We ran r2SCAN on PbNiF$_{6}$ (R$\bar{3}$) and found that its net moment is 0.0 μB/atom.

When β-manganese dioxide (P4$_{2}$/mnm) is calculated with PBEsol, the net moment is 0.0 μB/atom.

We ran r2SCAN on Na2ZnO2 (P21/c) and found that its net moment is 0.0 μB/atom.

When zincblende magnesium sulphide is calculated with r2SCAN, the net moment is 0.0 μB/atom.

We ran r2SCAN+U on Ba3VO5 (I4/mcm) (remark: the magnetic order is undecided) and found that its net moment is 0.0 μB/atom.

We ran r2SCAN+rVV10 on BaInAs (Pnma) and found that its net moment is 0.0 μB/atom.

We ran optB86b-vdW on ScInTe$_{3}$ (P3m1) and found that its net moment is 0.0 μB/atom.

We ran HSE06 on La$_{3}$ScO$_{6}$ (R$\bar{3}$) and found that its net moment is 0.0 μB/atom.

When Rh$_{4}$Zn$_{3}$As (P4/mmm) is calculated with PBEsol, the net moment is 0.0 μB/atom.

When CdCrO(PO$_{4}$) (C2/c) is calculated with HSE06, the net moment is 0.0 μB/atom.

We ran PBEsol on BaAl4 (I4/mmm) and found that its net moment is 0.0 μB/atom.

We ran r2SCAN on Ba2CeTa2N6 (I4/mmm) and found that its net moment is 0.0 μB/atom.

We ran vdW-DF-cx on CuSbSe (Pmn2$_{1}$) and found that its net moment is 0.0 μB/atom.

We ran r2SCAN+rVV10 on stannite Ag2CdGeSe4 (I-42m) and found that its net moment is 0.0 μB/atom.

When SrCu6As4 (I4/mmm) is calculated with r2SCAN, the net moment is 0.0 μB/atom.

When Zr$_{2}$CuSi (Pmn2$_{1}$) is calculated with r2SCAN, the net moment is 0.0 μB/atom.

When ScCoSi$_{3}$ (Cmmm) is calculated with r2SCAN, the net moment is 0.0 μB/atom.

When aluminium arsenate (I$\bar{4}$) is calculated with r2SCAN, the net moment is 0.0 μB/atom.

When Y$_{2}$ZnSi$_{3}$ (Imm2) is calculated with r2SCAN, the net moment is 0.0 μB/atom.

When Ni$_{6}$SnTe$_{2}$ (I$\bar{4}$m2) is calculated with r2SCAN (remark: the magnetic order is undecided), the net moment is 0.0 μB/atom.

We ran r2SCAN+rVV10 on HgCd3Te4 (P-43m) and found that its net moment is 0.0 μB/atom.

We ran r2SCAN on Ag$_{3}$F$_{5}$ (C2/m) (remark: the magnetic order is undecided) and found that its net moment is 0.1 μB/atom.

When TaNbO4 (C2/m) is calculated with r2SCAN, the net moment is 0.0 μB/atom.

When BeGeAs2 (I-42d) is calculated with r2SCAN+rVV10, the net moment is 0.0 μB/atom.